DFT results

formula, case, method, remark, result
Zr in place of Hf at the head-to-tail 90° domain wall on (011) in polar orthorhombic (Pca21) HfO2, "a twin that exchanges b and c, by the operation (a,c,b), charge 0, defect at (0.5, 0.5, 0) of the non-polar parent's cell, one defect per 74 Å² of wall", LDA on r2SCAN+rVV10 geometries, not checked against measurements, defect–domain-wall binding energy (positive = attractive) 0.049 eV; absolute energy difference between the two domains 0.001 eV
Sr in place of Pb at the head-to-tail 90° domain wall on (101) in tetragonal PbTiO3, "charge 0, defect at (0, 0, 0) of the non-polar parent's cell, one defect per 89 Å² of wall", r2SCAN on r2SCAN+rVV10 geometries, not checked against measurements, defect–domain-wall binding energy (positive = attractive) 0.042 eV; absolute energy difference between the two domains 0.000 eV
La substituting for Hf paired with an O vacancy at the 180° domain wall on (100) in polar orthorhombic (Pca2₁) Hf0.5Zr0.5O2, "with the tetragonal pattern reversed and the polar layers in register, cations ordered in planes that alternate along c, charge +1, defect at (0, 0, 0) and (0.25, -0.25, 0.25) of the non-polar parent's cell, 3-fold O site, one defect per 51 Å² of wall", LDA on r2SCAN+rVV10 geometries, "not checked against measurements; the defect changes its form as the wall passes; a layer can be half reversed, so the wall's places are only nominal; the defect's form is only metastable; the wall slides freely from some places; uncorrected for its images' field, which can attract the wall", defect–domain-wall binding energy (positive = attractive) 1.270 eV
Mn in place of Hf at the 180° domain wall on (010) in polar orthorhombic (Pca21) Hf0.5Zr0.5O2, "with the tetragonal pattern reversed and the polar layers in register, which is locally Pbca, cations ordered in planes that alternate along c, charge 0, defect at (0, 0, 0) of the non-polar parent's cell, one defect per 53 Å² of wall", LDA on r2SCAN+rVV10 geometries, not checked against measurements, defect–domain-wall binding energy (positive = attractive) -0.003 eV; absolute energy difference between the two domains 0.002 eV
In substituting for Ga at the 180° domain wall on (10-10) in wurtzite GaN, "the zigzag inversion boundary IDB*, charge 0, one defect per 99 Å² of wall", LDA on r2SCAN+rVV10 geometries, not checked against measurements, defect–domain-wall binding energy (positive = attractive) 0.007 eV; absolute energy difference between the two domains 0.000 eV
Na in place of Li at the 180° domain wall on (11-20) in R3c LiNbO3, "the Y wall, charge 0, defect at (0.25, 0.25, 0.25) of the non-polar parent's rhombohedral cell, one defect per 82 Å² of wall", PBEsol on r2SCAN+rVV10 geometries, not checked against measurements, defect–domain-wall binding energy (positive = attractive) 0.019 eV; absolute energy difference between the two domains 0.001 eV
Hi• bound to lattice nitrogen at the (21-30) 180° domain boundary of wurtzite GaN, "an IDB* with a kink every 2½ cells, whose step moves those kinks, charge +1, one defect per 87 Å² of wall", r2SCAN on r2SCAN+rVV10 geometries, "not checked against measurements; uncorrected for its images' field, which can attract the wall", defect–domain-wall binding energy (positive = attractive) 0.550 eV; absolute energy difference between the two domains 0.000 eV
Fe in place of Al at the 180° domain wall on (21-30) in wurtzite AlN, "an IDB* with a kink every 2½ cells, whose step moves those kinks, charge 0, one defect per 82 Å² of wall", HSE06 on r2SCAN+rVV10 geometries, not checked against measurements, defect–domain-wall binding energy (positive = attractive) 0.018 eV; absolute energy difference between the two domains 0.000 eV
Ce substituting for Hf at the 180° domain wall on (010) in ferroelectric orthorhombic (Pca2_1) Hf0.5Zr0.5O2, "with the tetragonal pattern reversed and the polar layers in register, which is locally Pbca, cations ordered in planes that alternate along c, charge 0, defect at (0, 0, 0) of the non-polar parent's cell, one defect per 53 Å² of wall", r2SCAN+rVV10, not checked against measurements, defect–domain-wall binding energy (positive = attractive) 0.018 eV; absolute energy difference between the two domains 0.000 eV
Yb substituting for Al at the 180° domain wall on (10-10) in wurtzite AlN, "the zigzag inversion boundary IDB*, charge 0, one defect per 185 Å² of wall", r2SCAN on r2SCAN+rVV10 geometries, not checked against measurements, defect–domain-wall binding energy (positive = attractive) 0.051 eV; absolute energy difference between the two domains 0.000 eV
N substituting for O at the 180° domain wall on (010) in ferroelectric orthorhombic (Pca2_1) HfO2, "with the tetragonal pattern kept and the polar layers in register, at -1% biaxial strain across the polar axis, charge -1, defect at (0.25, 0.25, 0.25) of the non-polar parent's cell, 4-fold O site, one defect per 53 Å² of wall", r2SCAN+rVV10, "not checked against measurements; uncorrected for its images' field, which can attract the wall", defect–domain-wall binding energy (positive = attractive) 0.006 eV; absolute energy difference between the two domains 0.000 eV
Gd substituting for Hf paired with an O vacancy at the 180° domain wall on (010) in polar orthorhombic (Pca2₁) HfO2, "with the tetragonal pattern reversed and the polar layers in register, which is locally Pbca, charge +1, defect at (0, 0, 0) and (0.25, -0.25, -0.25) of the non-polar parent's cell, 3-fold O site, one defect per 53 Å² of wall", r2SCAN on r2SCAN+rVV10 geometries, "not checked against measurements; the defect partly reverses its neighbours; the defect changes its form as the wall passes; a layer can be half reversed, so the wall's places are only nominal; the defect's form is only metastable; uncorrected for its images' field, which can attract the wall", defect–domain-wall binding energy (positive = attractive) -0.062 eV